Computed values

1. monoclinic HfO2(010) between W(110) electrodes with 5.6 more O per nm², W vacancy (in the electrode's outer plane; nearest its centre are O at 2.0 Å, W at 2.6 Å and W at 2.6 Å) in a stack: PBEsol on r2SCAN geometries (remark: atoms' shifts narrowly missed their lab check; one small model of the interface) initial-state W 4f binding-energy shift caused by the defect (one atom 3.0 Å from the defect's centre, the lower in value of 2 sorts there) -0.09 eV, initial-state W 4f binding-energy shift caused by the defect (one atom 3.0 Å from the defect's centre, the higher in value of 2 sorts there) 0.07 eV, initial-state W 4f binding-energy shift caused by the defect (one atom 3.1 Å from the defect's centre) -0.11 eV, initial-state W 4f binding-energy shift caused by the defect (one atom 3.2 Å from the defect's centre, the lower in value of 2 sorts there) 0.04 eV, initial-state W 4f binding-energy shift caused by the defect (one atom 3.2 Å from the defect's centre, the higher in value of 2 sorts there) 0.13 eV, initial-state Hf 4f binding-energy shift caused by the defect (one atom 3.2 Å from the defect's centre) 0.21 eV
2. pyridine adsorbed on Si(100)-(2×1), with one OH and one H on each dimer, and every OH on the same side of the row, not dissociated, surface concentration 0.85E14 cm-2: ωB97M-V//r2SCAN+rVV10 (remark: not checked against measurements) adsorption energy (negative if bound) -0.68 eV
3. amorphous Ta2O5 with 4.7×10¹⁴ OH/cm², H2 adsorbed on a full inhibitor layer of bis(dimethylamino)dimethylsilane (bound by SiMe2(NMe2)2 + H* → SiC4H12N* + C2H7N; 3.1 per nm²), 1.27 nm² supercell: transition-state theory on ωB97M-V//r2SCAN+rVV10 (remark: r2SCAN+rVV10 missed its lab check on layers' densities and losses; one patch of a glass that a learned potential made; the slab has a lower form) log10 of the rate constant of molecular desorption in s⁻¹ (150 °C) 11.9, log10 of the rate constant of molecular desorption in s⁻¹ (250 °C) 11.8, log10 of the rate constant of molecular desorption in s⁻¹ (350 °C) 11.7, log10 of the rate constant of molecular desorption in s⁻¹ (450 °C) 11.6
4. amorphous SiN:H containing 20 at.% hydrogen (modeled as Si44N62H26), reaction Si-H + CH3OH → Si-OCH3 + H2 of one molecule with one Si-H bond, at one typical bond of length 1.47 Å, where the Si under attack is bound to H at 1.47 Å and three N at 1.69, 1.70 and 1.71 Å, and the departing H to 1 Si: r2SCAN+rVV10 (remark: the glass is a bond-switching model) zero-point correction to the energy of the molecule beside the bond before it reacts (relative to the free gas and the empty glass) 0.04 eV, zero-point correction to the transition-state energy (relative to the free gas and the empty glass) -0.06 eV, zero-point correction to the reaction energy (from the free gas and the empty glass, with the by-product removed to the gas) -0.16 eV
5. gas-phase reaction B(NEt2)3 + H2S → B(NEt2)2(SH) + HNEt2: PBE0-D3(BJ) (remark: not checked against measurements) reaction enthalpy at 298 K 13.7 kJ/mol, reaction entropy at 298 K and 1 bar 47 J/(mol K)
6. amorphous Ga-Zn mixed oxide with a molar Ga-to-Zn ratio of 1:1, Ga atom (bonded to 4 O at 1.81 to 1.86 Å), defect-free quenched configuration #1: r2SCAN with semicore states (remark: such values missed their lab check; a learned potential made the glass) quadrupole coupling C_Q of ⁷¹Ga -9.7 MHz
7. loss of one I atom from adsorbed AlI3 to the Al/Rh-terminated RhAl(110) surface, leaving AlI2* and I*: harmonic transition-state theory on r2SCAN+rVV10//rev-vdW-DF2 (remark: the same calculation in rev-vdW-DF2 missed its lab check on barriers; it probably has a faster way to split; no saddle, as the path falls straight to the products) log10 of the forward rate constant in s⁻¹ (200 °C) 13.0, log10 of the forward rate constant in s⁻¹ (300 °C) 13.1, log10 of the forward rate constant in s⁻¹ (400 °C) 13.1, log10 of the reaction probability per collision from the gas (300 °C) 0.0
8. gas-phase reaction Nb(SiMe3)F4 → NbF4 + SiMe3: ωB97M(2)//PBE0-D3(BJ) (remark: not checked against measurements) bond dissociation enthalpy at 298 K 200.3 kJ/mol
9. SiI4 adsorbed on the (111) facet of NiSi2 with Si as the terminating layer: detailed balance with unit sticking on rev-vdW-DF2 (remark: this method missed its lab check on binding energies; an adsorbate has partly split) log10 of the desorption rate constant in s⁻¹ (200 °C) 6.7, log10 of the desorption rate constant in s⁻¹ (300 °C) 8.2, log10 of the desorption rate constant in s⁻¹ (400 °C) 9.3
10. borophosphosilicate glass with three B and two P to 14 Si: r2SCAN+rVV10 (remark: the glass is a bond-switching model) calculated gap with tail states 5.76 eV
11. MoSi2(110) slab, C11b structure, unreconstructed: LDA on rescaled PBEsol geometries (remark: not checked against measurements) surface energy 2.5 J/m²
12. bare Ta(110), ordered monolayer of the phosphonic acid C12H27O3P (R-PO(OH)2 → RPO3H* + ½ H2, R = dodecyl), 3.72 molecules per nm², 2 per cell: rev-vdW-DF2 (remark: not checked against measurements) reaction energy per molecule (from the uncoated surface and the gas, negative if favourable) -3.78 eV, reaction energy per area (from the uncoated surface and the gas, negative if favourable) -14.1 eV/nm², work function of the uncoated surface 4.97 eV
13. Si–O bond cleavage in the silicon oxynitride cluster model SiF3-OSi(NH2)3 by HF2⁻ in aqueous solution, microsolvated by 3 extra waters, 1 mol/L etchant, associative route: PBE0-D3(BJ)/SMD//B3LYP-D4 (remark: this method missed its lab check) Gibbs energy of the fourth transition state relative to the separated reactants (Si-O breaks, 25 °C) -12.6 kJ/mol, Gibbs energy of the fourth intermediate relative to the separated reactants (adduct, 25 °C) -36.7 kJ/mol, Gibbs energy of the fifth transition state relative to the separated reactants (Si-F forms, 25 °C) -15.0 kJ/mol, Gibbs energy of the fifth intermediate relative to the separated reactants (adduct, 25 °C) -59.2 kJ/mol, Gibbs energy of the sixth transition state relative to the separated reactants (4 H transfers, 25 °C) -15.0 kJ/mol, Gibbs energy of the sixth intermediate relative to the separated reactants (adduct, 25 °C) -30.2 kJ/mol
14. V_O defect in amorphous In-Ga-Zn oxide, In/Ga/Zn = 2/1/3, N = 162 atoms, sample 2: HISS + transition-state theory with r2SCAN prefactors (remark: a learned potential made the glass; not checked against measurements; corrected for the glass's own relaxation) activation energy of the defect's diffusivity (charge +2, 100 to 400 °C) 0.98 eV, log10 of the diffusivity's Arrhenius prefactor in cm²/s (charge +2, 100 to 400 °C) -0.3
15. direct dissociation of CH* to adsorbed C and adsorbed H over Cu(111): r2SCAN+rVV10//rev-vdW-DF2 (remark: the same calculation in rev-vdW-DF2 missed its lab check) activation barrier from the adsorbed reactant 1.82 eV
16. dried amorphous SiO2 surface with strained, exposed Si and a free OH density of 1.4 nm⁻², C atom (in C7H5CoO2; bonded to O and Co, and to O of the surface) of reacted CoCp(CO)2 (inserted into a surface Si-O bond), adsorption density 0.69 nm⁻²: HSE06 ΔSCF on r2SCAN+rVV10 geometries (remark: not checked against measurements; one small patch, and a learned potential made the glass; the surface is metastable, as it has a lower form; other products may be lower) core-level C 1s binding-energy shift (relative to C bonded to O and Co in gaseous CoCp(CO)2) 0.57 eV
17. gaseous AlH2(NH3), name: amminedihydridoaluminium: ωB97M-V//ωB97X-D3(BJ) change in the cation's energy on relaxing from the neutral's geometry -0.92 eV
18. InAs, As-site Ge, 1×10²⁰ cm⁻³ of defects in the -1 charge state, neglecting phonon-carrier scattering: r2SCAN + T-matrix and Boltzmann transport (remark: this method missed its lab check on dopants that give free carriers; the defect's scattering is probably a little low; the change in the bonds probably reaches beyond the atoms calculated; the host's gap nearly or wholly closes in this functional) mean phonon-defect scattering rate (0.5 THz) 0.0082 ns⁻¹, mean phonon-defect scattering rate (1 THz) 0.36 ns⁻¹, mean phonon-defect scattering rate (1.5 THz) 15 ns⁻¹, mean phonon-defect scattering rate (2 THz) 9.1 ns⁻¹
19. tetragonal (P42/nmc) HfO2 with Zr on 50% of the cation sites, with the dopants filling adjacent cation planes in turn, normal to the polar phase's a axis, stress-free, Hf16Zr16O64 cell: HSE06 on r2SCAN+rVV10 geometries (remark: the same calculation in r2SCAN+rVV10 missed its lab check) energy relative to the polar Pca21 phase 54.0 meV per formula unit
20. amorphous In-Ga oxide (In:Ga = 1:5), O atom (bonded to 3 Ga; 2.95 Å from the defect) at interstitial H (charge -1; as H on metal; nearest metals Ga at 1.5 Å, Ga at 2.5 Å, In at 2.5 Å, Ga at 3.0 Å and Ga at 3.2 Å): DFT-r2SCAN (remark: not checked against measurements; a learned potential made the glass; usually not the lowest form at this charge; includes a lasting rearrangement of the glass; without the cell's charged background, about 0.2 eV higher per unit of positive charge; with the core hole its sign may differ) initial-state O 1s binding-energy shift (relative to its element's mean in the defect-free film) -0.20 eV, initial-state O 1s binding-energy shift (relative to the same atom without the defect) -0.17 eV
21. pristine Ru(0001), reaction [C2H5S]* + Ru(tmm)(CO)3 → [C2H5S]Ru(tmm)(CO)2* + CO (Ru(tmm)(CO)3 = tricarbonyl(trimethylenemethane)ruthenium) at a full inhibitor layer of ethanethiol (bound by EtSH → C2H5S* + ½ H2; 6.3 per nm²), less one molecule per cell,, 10 Pa gas pressure, 1.57 nm² cell: transition-state theory on optB88-vdW//r2SCAN+rVV10 (remark: not checked against measurements; from a constrained structure, not a true saddle; other bonds change too; the final products' energy is unknown; the top may be a constrained point on the way into the layer; with estimated vibrations) log10 of the net rate per site in s⁻¹, ignoring competing reactions (150 °C) -28.8, log10 of the net rate per site in s⁻¹, ignoring competing reactions (250 °C) -23.5, log10 of the net rate per site in s⁻¹, ignoring competing reactions (350 °C) -19.9
22. gaseous IrClBr3, name: tribromochloroiridium: ωB97X-D3(BJ) (remark: a ground state's spin is unsure) Ir-Cl distance 2.223 Å, shortest Ir-Br distance (center to ligand) 2.317 Å, longest Ir-Br distance (center to ligand) 2.350 Å, smallest Br-Ir-Br angle 100 degrees, largest Br-Ir-Br angle 103 degrees, smallest Br-Ir-Cl angle 102 degrees
23. one layer of pseudomorphic Mo on W(110): RPBE (remark: the added element's arrangement is assumed) work function 4.4 eV
24. isolated S⁰–Ba⁰ atom pair, lowest-energy spin-unrestricted solution found: scalar-relativistic MP2 (remark: unlike r2SCAN's) net number of unpaired spins (1.3 Å apart) 0.00
25. Sn_Ga-H complex near the a-HfO2/a-InGa3Zn2O8 interface, a-InGa3Zn2O8 side of interface 1, d = 2.6 Å: HISS (remark: one site in one model; shallow levels aren't counted; includes a wider rearrangement of the stack) stable charge across the gap of amorphous InGa3Zn2O8 2 e
26. free-standing Hf0.5Zr0.5O2 slab (parent phase: monoclinic P21/c, orientation: (-111), cation layers: 5), Hf and Zr on alternate atomic planes, top and bottom surfaces each with 2 × (2 F in place of one O) per 44 Å² cell: one-shot HSE06 on r2SCAN+rVV10 orbitals and geometries (remark: not checked against measurements; the k-mesh can miss a band edge) electron affinity (from the bulk band edge, face with the higher vacuum level) 4.42 eV, electron affinity (from the bulk band edge, face with the lower vacuum level) 3.56 eV
27. 4H-SiC [P63mc], vacancy of Si next to a vacancy of Si, on the quasi-cubic site of Si and the quasi-cubic site of Si, net spin 2 μB at charge 0 and 3 μB at charge -1: DD-r2SCAN (remark: the same atoms are lower as another defect; the spin is unsure; may be a broken-symmetry spin state; such values missed their lab check) emission width at 0 K (electron capture at charge 0) 0.34 eV, emission width at 0 K (hole capture at charge -1) 0.42 eV
28. elementary step CH3C(CH2)NC(CH3)NCCH2* → CH2C(CH2)NC(CH3)NCCH2* + H* on the Ni-terminated (100) surface of δ-Ni2Si (axes b < a < c): rev-vdW-DF2 C-H distance in the transition state (breaking bond) 1.60 Å, magnitude of the transition state's imaginary frequency (rigid slab) 791 cm-1, net Bader charge on the adsorbate in the transition state -1.23 e, zero-point correction to the forward barrier -0.16 eV
29. CH3CHNCH3 adsorbed on Sc/Si-terminated ScSi(010) (axes c < a < b): optB88-vdW//rev-vdW-DF2 (remark: the same calculation in rev-vdW-DF2 missed its lab check on binding energies; the program warned about an electronic state) harmonic free energy of adsorption at 10 Pa (200 °C) -0.39 eV, harmonic free energy of adsorption at 10 Pa (300 °C) -0.13 eV, harmonic free energy of adsorption at 10 Pa (400 °C) 0.14 eV
30. a-Si:H supercell of composition H12Si108 (hydrogen atomic fraction 10%), reaction Si-Si + NH3 → Si-NH2 + H-Si of one molecule with one Si-Si bond, at one reaction site screened for a low transition-state energy, with a 2.49 Å bond, first shell of attacked Si: 4 Si, of leaving Si: 4 Si at 82°, 111° and 132° from that bond: r2SCAN on r2SCAN+rVV10 geometries (remark: the same calculation in r2SCAN+rVV10 missed its lab check on reaction energies; a learned potential made the glass; some cells of the glass have a lower form) reaction energy (from the free gas and the empty glass, negative if favourable) -0.43 eV
31. the product complex of the gas-phase silylation RuCl2(CO)3 + Si2H6 → Ru(SiH3)Cl(CO)3 + SiH3Cl, singlet: ωB97X-D3(BJ) entropy at 298 K and 1 bar relative to the separated reactants -164.6 J/(mol K), Ru-Si distance (additional bond between the two reactants) 2.90 Å, Ru-Si Mayer bond order (additional bond between the two reactants) 0.23, Ru-H distance (additional bond between the two reactants) 1.81 Å, Ru-H Mayer bond order (additional bond between the two reactants) 0.29, total Hirshfeld charge on the first reactant's atoms -0.01 e
32. cleavage of the Si-N bond in Si(NH2)F2-NHSiH3 (a Si3N4 model cluster) by aqueous F⁻, microsolvated by 3 extra waters, 1 mol/L etchant, associative route: ωB97M-V/SMD//B3LYP-D4 (remark: this method missed its lab check) Gibbs energy of the third intermediate relative to the separated reactants (adduct, 25 °C) -15.0 kJ/mol, Gibbs energy of the fourth transition state relative to the separated reactants (Si-F forms, 25 °C) 16.3 kJ/mol, Gibbs energy of the fourth intermediate relative to the separated reactants (adduct, 25 °C) -17.9 kJ/mol, Gibbs energy of the fifth intermediate relative to the separated reactants (adduct, 25 °C) 6.6 kJ/mol, Gibbs energy of the sixth transition state relative to the separated reactants (H transfer, 25 °C) 13.8 kJ/mol, Gibbs energy of the sixth intermediate relative to the separated reactants (adduct, 25 °C) 10.6 kJ/mol